{"formula": "gaseous TeH(OSiMe3)", "xc": "PBE0-D3(BJ)", "dipole moment [D]": 1.04, "HOMO energy [eV]": -6.19, "calculated HOMO-LUMO gap [eV]": 4.52, "zero-point energy [kJ/mol]": 318.9, "standard entropy at 298 K [J/(mol K)]": 434, "harmonic wavenumber of the strongest infrared band [cm-1]": 910}
{"formula": "an isolated pair of neutral Si and Cr atoms", "case": "lowest electronic state found, positive if the Cr end is positive", "xc": "scalar-relativistic r2SCAN", "dipole moment (1 Å apart) [D]": 2.54, "dipole moment (1.1 Å apart) [D]": 2.49, "dipole moment (1.2 Å apart) [D]": -0.96, "dipole moment (1.3 Å apart) [D]": -0.15, "dipole moment (1.4 Å apart) [D]": 0.47, "dipole moment (1.5 Å apart) [D]": 0.98}
{"formula": "an isolated pair of neutral S and Mo atoms", "case": "lowest electronic state found, positive if the Mo end is positive", "xc": "scalar-relativistic r2SCAN", "dipole moment (1.8 Å apart) [D]": 2.28, "dipole moment (2 Å apart) [D]": 3.33}
{"formula": "gaseous THF", "case": "name: tetrahydrofuran", "xc": "ωB97M-V without VV10//ωB97X-D3(BJ)", "dipole moment [D]": 1.82, "mean static electronic polarizability [Å³]": 7.80}
{"formula": "gaseous Fe(CO)4(PF3)", "xc": "PBE0-D3(BJ)", "dipole moment [D]": 0.07, "HOMO energy [eV]": -7.33, "calculated HOMO-LUMO gap [eV]": 6.13, "zero-point energy [kJ/mol]": 121.1, "standard entropy at 298 K [J/(mol K)]": 497, "harmonic wavenumber of the strongest infrared band [cm-1]": 2130}
{"formula": "H–La pair (neutral atoms, isolated)", "case": "positive sign corresponds to δ+ on La, lowest electronic state obtained", "xc": "scalar-relativistic r2SCAN", "dipole moment (1.2 Å apart) [D]": 0.76, "dipole moment (1.3 Å apart) [D]": 0.73, "dipole moment (1.4 Å apart) [D]": 1.11, "dipole moment (1.5 Å apart) [D]": 1.38, "dipole moment (1.6 Å apart) [D]": 1.68}
{"formula": "an isolated pair of neutral Cs and Pb atoms", "case": "lowest electronic state found, positive if the Pb end is positive", "xc": "scalar-relativistic r2SCAN", "dipole moment (1.5 Å apart) [D]": -5.51, "dipole moment (1.6 Å apart) [D]": -5.78, "dipole moment (1.8 Å apart) [D]": -6.07, "dipole moment (2 Å apart) [D]": -6.25, "dipole moment (2.2 Å apart) [D]": -6.48, "dipole moment (2.4 Å apart) [D]": -6.82}
{"formula": "N–Tc pair (neutral atoms, isolated)", "case": "positive sign corresponds to δ+ on Tc, lowest electronic state obtained", "xc": "scalar-relativistic r2SCAN", "dipole moment (0.45 Å apart) [D]": 0.03, "dipole moment (0.5 Å apart) [D]": -0.89, "dipole moment (0.6 Å apart) [D]": -1.01, "dipole moment (0.7 Å apart) [D]": 0.52, "dipole moment (0.8 Å apart) [D]": 0.47, "dipole moment (0.9 Å apart) [D]": 0.89}
{"formula": "gaseous Ru(CO)(N2)", "case": "name: carbonyl(dinitrogen)ruthenium", "xc": "ωB97M-V without VV10//ωB97X-D3(BJ)", "dipole moment [D]": 2.36}
{"formula": "Ru–Cd pair (neutral atoms, isolated)", "case": "positive sign corresponds to δ+ on Cd, lowest electronic state obtained", "xc": "scalar-relativistic r2SCAN", "dipole moment (0.8 Å apart) [D]": -1.21, "dipole moment (0.9 Å apart) [D]": -1.60, "dipole moment (1 Å apart) [D]": -2.23, "dipole moment (1.1 Å apart) [D]": -2.30, "dipole moment (1.2 Å apart) [D]": -4.44, "dipole moment (1.3 Å apart) [D]": -3.88}
{"formula": "He–Lu pair (neutral atoms, isolated)", "case": "positive sign corresponds to δ+ on Lu, lowest electronic state obtained", "xc": "scalar-relativistic r2SCAN", "dipole moment (0.35 Å apart) [D]": 0.23, "dipole moment (0.4 Å apart) [D]": 0.36, "dipole moment (0.45 Å apart) [D]": 0.49, "dipole moment (0.5 Å apart) [D]": 0.58, "dipole moment (0.6 Å apart) [D]": 1.00, "dipole moment (0.7 Å apart) [D]": 1.37}
{"formula": "gaseous Hf(OSiH2OSiH2OSiH2OSiH2Cl)CpCl2", "xc": "ωB97X-D3(BJ)", "dipole moment [D]": 3.19}
{"formula": "Al–Se pair (neutral atoms, isolated)", "case": "positive sign corresponds to δ+ on Se, lowest electronic state obtained", "xc": "scalar-relativistic r2SCAN", "dipole moment (2 Å apart) [D]": -3.12}
{"formula": "gaseous B(vinyl)Cl2", "case": "name: dichloro(vinyl)borane", "xc": "ωB97M-V without VV10//ωB97X-D3(BJ)", "dipole moment [D]": 1.89}
{"formula": "gaseous PCl2(OSiMe3)", "case": "name: dichloro(trimethylsiloxy)phosphine", "xc": "ωB97M-V without VV10//ωB97X-D3(BJ)", "dipole moment [D]": 2.63}
{"formula": "gaseous MoCl3", "xc": "PBE0-D3(BJ)", "dipole moment [D]": 0.00, "HOMO energy [eV]": -7.32, "calculated HOMO-LUMO gap [eV]": 3.84, "zero-point energy [kJ/mol]": 9.2, "standard entropy at 298 K [J/(mol K)]": 345, "harmonic wavenumber of the strongest infrared band [cm-1]": 444}